First-principles data

## wurtzite Al0.75Sc0.25N with Zn on 2.08% of the cation sites and Si on 2.08% of the cation sites, stress-free, one quasi-random Al34Sc12SiZnN48 cell, single domain
DFT (r2SCAN) results
remark: not checked against measurements
piezoelectric constant e33: 2.07 C/m²
piezoelectric constant e31: -0.67 C/m²
piezoelectric constant e15: -0.27 C/m²
piezoelectric constant e31,f of a clamped film: -1.68 C/m²

## pristine (0001) facet of Ru, ordered monolayer of the amine C6H7N (R-NH2 → RNH2*, R = phenyl), 4.54 molecules per nm², 2 per cell
optB88-vdW on rev-vdW-DF2 geometries results
remark: this kind of calculation missed its lab check; such changes were mostly too negative; noisy by about 0.05 eV; not every molecule is bonded to the surface
change in work function on coating: -1.40 eV

## pseudomorphic Ru on Co(0001), 2 monolayers
r2SCAN+rVV10 results
remark: the program warned about an electronic state
work function: 5.31 eV
shortest distance from the first layer to substrate Co: 2.59 Å
Bader charge per atom of the first layer: -0.03 e
magnitude of the top layer's Hirshfeld spin moment per atom: 0.09 μB
top layer's d-band centre relative to the Fermi level: -1.99 eV

## amorphous MoO3 with 4.1 OH per nm² (a model of molybdenum's native oxide), carrying the product of O-H* + MoO2Cl2 → O-MoO2Cl* + HCl, H2 adsorbed, 1.46 nm² cell, gas at 10 Pa
transition-state theory on rev-vdW-DF2//r2SCAN+rVV10 results
remark: not checked against measurements; one patch of a glass that a learned potential made; the precursor's own reaction is doubtful
log10 of the equilibrium fractional coverage by the intact molecule, ignoring reactions (250 °C): -6.8

## gas-phase reaction NbCl5 + CH3OH → Nb(CH3O)Cl4 + HCl
r2SCAN-D4//ωB97X-D3(BJ) results
remark: the same calculation in ωB97M-V missed its lab check on activation energies
activation enthalpy at 298 K (from separated reactants, singlet path): -16.3 kJ/mol

## silicon (Si), As interstitial defect (As_i), net spin 0 μB at charge +1 and 1 μB at charge 0
HISS results
remark: such values missed their lab check
vertical emission energy if radiative (electron capture at charge +1): 0.51 eV
vertical photoionization energy (electron release from charge 0): 1.25 eV
vertical emission energy if radiative (hole capture at charge 0): 0.17 eV
vertical photoionization energy (hole release from charge +1): 0.91 eV

## an O vacancy near the interface of SiO2 on Si(001) under 1.5% biaxial tension, 2.7 Å into the amorphous SiO2 from interface 1, at a site bonded to 2 Si, Fermi level at the VBM of Si, against O2 molecules
HISS results
remark: one site in one model; not checked against measurements
formation energy (charge +1): 8.99 eV
formation energy (charge 0): 5.98 eV

## IM2 (aqueous In–N cleavage by HF2⁻, In(OH)F(H2O)-NHIn(OH)2(H2O) cluster model of InN), 3 further explicit waters, etchant at 1 mol/L, a path on which the metal first binds the new group; at this point: with the bond whole and a new group other than water on the metal
ωB97M-V/SMD//B3LYP-D4 results
In-N Wiberg bond order (bond to the leaving group): 0.44
intrinsic atomic orbital charge on the central In: 1.59 e
intrinsic atomic orbital charge on the leaving N: -1.01 e

## clean (111) surface of platinum, reaction HfCl4 → HfCl3* + Cl*, 1.07 nm² cell, gas at 10 Pa
transition-state theory on optB88-vdW//r2SCAN+rVV10 results
remark: r2SCAN+rVV10 missed its lab check on sticking probabilities; its electronic state is in doubt; the product can fall back, so it assumes a further step that takes 1 s
log10 of the net rate per site in s⁻¹, ignoring competing reactions (150 °C): 0.3
log10 of the net rate per site in s⁻¹, ignoring competing reactions (250 °C): 0.4
log10 of the net rate per site in s⁻¹, ignoring competing reactions (350 °C): -1.1
log10 of the net rate per site in s⁻¹, ignoring competing reactions (450 °C): -2.6

## amorphous In-Ga-Zn oxide (In:Ga:Zn = 1:4:1), O atom (bonded to 4 Ga; 3.21 Å from the defect) at an O vacancy holding one H (charge -1; as H on metal; the missing O was bonded to 3 Ga; nearest metals Ga at 1.8 Å, Ga at 2.0 Å, Ga at 2.3 Å, In at 2.8 Å and Ga at 2.9 Å)
DFT (r2SCAN) results
remark: not checked against measurements; a learned potential made the glass; metals trap two of the electrons, and in HSE06 such forms are almost never as stable as charge +1; includes a lasting rearrangement of the glass; without the cell's charged background, about 0.2 eV higher per unit of positive charge; with the core hole its sign may differ
initial-state O 1s binding-energy shift (relative to its element's mean in the defect-free film): 0.25 eV
initial-state O 1s binding-energy shift (relative to the same atom without the defect): 0.14 eV

## anatase cell of 16 TiO2 units with calcium replacing 1 of the titanium atoms and 2 H in the interstices, lowest arrangement found, stress-free, space group C2, the ideal anatase cell's axes a ≤ b, single domain at 0 K and fixed strain
r2SCAN+rVV10 with PBEsol's Born charges and ε∞ results
remark: this method missed its lab check
lowest principal static permittivity: 27.6
middle principal static permittivity: 47.7
highest principal static permittivity: 53.2

## β-Si3N4(0001) with 6.0 Cl and 6.0 NH per nm², band of the bend of NH bonded to two Si (mixed with the antisymmetric Si-N stretch of NH bonded to two Si; 9 modes per cell), 1.5 nm² cell
r2SCAN+rVV10 results
remark: such values missed their lab check in r2SCAN+rVV10
harmonic wavenumber (intensity-weighted mean): 1187 cm-1
harmonic wavenumber with D in place of H: 1061 cm-1